Computed values

Q: What does PBEsol give for SnAu2SrBa (C2)?
A: The volume is 27.9 Å³ per atom.

Q: What does r2SCAN give for ScK2RbCl6 (R-3)?
A: The computed smallest direct gap is 4.692 eV.